DFT results

| crystal | space group | case | functional | remark | result |
|---|---|---|---|---|---|
| Pb2TiZrO6 | P4/mmm | at 4.5 GPa | LDA | - | computed direct band gap 1.607 eV |
| trigonal Ce₂ScLuO₆ | P3m1 | - | PBE | - | crystal density 7.045 g/cm³; mean nearest-neighbour distance 2.235 Å; a 3.700 Å; c-axis length 11.86 Å; mean first-shell distance at the Ce site 2.426 Å |
| monoclinic ordered In₀.₂₅Al₀.₇₅As | P2/m | at 2.5 gigapascals | r2SCAN | - | mean atomic volume 18.9 Å³/atom |
| GeSSe | - | nanosheet, ε_biax = -1.5% in plane | MACE-MPA-0 (machine-learned potential) | without LO-TO splitting | highest optical phonon frequency at Γ 314 1/cm |